DFT results

Formula, Case, Method, Remark, Result
elementary step cyclo[CH(SiH)CHCHCHCH]* ⟶ cyclo[CH(Si)CHCHCHCH]* + H* on the Ru/Si-terminated (110) facet of RuSi in the CsCl structure, -, optB88-vdW//rev-vdW-DF2, not checked against measurements, "energy change of the surface reaction, each species adsorbed on its own 0.40 eV"
dissociation step *CH3C(CH)(O)C(CH)CH2 → *CH3C(O)C(CH)CH2 + *CH on the (10-11) facet of Ru, -, rev-vdW-DF2, not checked against measurements, "energy change of the surface reaction, each species adsorbed on its own -1.53 eV"
a-Si3N4 with 4.3 NH2/nm² and 4.3 NH/nm², "reaction N-H* + MoO2Cl2 → N-MoO2Cl* + HCl at a full inhibitor layer of benzenethiol (bound by PhSH + NH2* → C6H5S* + NH3; 3.4 per nm²), less one molecule per cell,, 1.16 nm² of surface per supercell", optB88-vdW//r2SCAN+rVV10, not checked against measurements; its edge-sharing tetrahedra may be unusually reactive; one patch of a glass that a learned potential made; other bonds change too; the slab has a lower form, "reaction energy to the adsorbed products, relative to the separated reactants -0.69 eV; ΔE_rxn (separated reactants → separated products) 0.04 eV"
bare Cu(111), "reaction AlMe3 → AlMe2* + Me* (AlMe3 = trimethylaluminium) at a full inhibitor layer of acetic acid (bound by AcOH → C2H3O2* + ½ H2; 6.7 per nm²), less one molecule per cell,, 1.48 nm² cell", optB88-vdW//r2SCAN+rVV10, "not checked against measurements; the inhibitors move aside, over an unknown barrier", "reaction energy to the adsorbed products, relative to the separated reactants -1.92 eV"
amorphous Al2O3 surface with an OH density of 7.2 nm⁻², "reaction O-H* + Si(nPr)Cl3 → O-Si(nPr)Cl2* + HCl (Si(nPr)Cl3 = trichloro(propyl)silane), 1.11 nm² of surface per supercell", ωB97M-V//r2SCAN+rVV10, not checked against measurements; one patch of a glass that a learned potential made; other bonds change too; the slab has a lower form, "reaction energy to the adsorbed products, relative to the separated reactants -1.53 eV; ΔE_rxn (separated reactants → separated products) -1.11 eV; energy of desorption of the volatile product 0.41 eV"
elementary step AlClI2* + * → AlI2* + Cl* on Al3Ti(110) with Al termination, -, optB88-vdW//rev-vdW-DF2, this method puts whole depositions too far uphill, "energy change of the surface reaction, each species adsorbed on its own 0.12 eV"
*BHBr → *BH + *Br over Mo(110), -, RPBE//rev-vdW-DF2, not checked against measurements, "energy change of the surface reaction, each species adsorbed on its own -0.79 eV"
C2H4* dissociation to CH2CH* + H* on C/Ir(111) with 3.9 C atoms/nm², slab area 1.03 × 10⁻¹⁴ cm² per cell, RPBE//rev-vdW-DF2, not checked against measurements; the layer rearranges into a lower form than its reference; the search may have missed a lower arrangement of the layer, "energy change of the surface reaction, each species adsorbed on its own 0.21 eV"
surface step Al(CH3)2Cl* + TaCl5* → Al(CH3)2Cl2* + TaCl4* on the aluminum-terminated (110) face of Al3Ta, -, optB88-vdW//rev-vdW-DF2, this method puts whole depositions too far uphill; the program warned about an electronic state, "energy change of the surface reaction, each species adsorbed on its own -0.86 eV"
the reaction SiHBr* → SiH* + Br* on Si/Ti-terminated C54-TiSi2(131) (axes a < b < c), -, optB88-vdW//rev-vdW-DF2, not checked against measurements, "energy change of the surface reaction, each species adsorbed on its own -0.68 eV"
"bare Si(111), with adatoms and rest atoms (2×2)", "etch step Cl2(g) → 2 Cl (each on 1 Si) (Cl2 breaking its Cl-Cl bond), 1.54 nm² cell", HSE06-D3(BJ)//r2SCAN+rVV10, not checked against measurements, energy of the product relative to the separated reactants -5.52 eV
SiBr2CH3* → SiBrCH3* + Br* on the Si-terminated tetragonal WSi2(112) surface, -, RPBE//rev-vdW-DF2, not checked against measurements, "energy change of the surface reaction, each species adsorbed on its own -0.26 eV"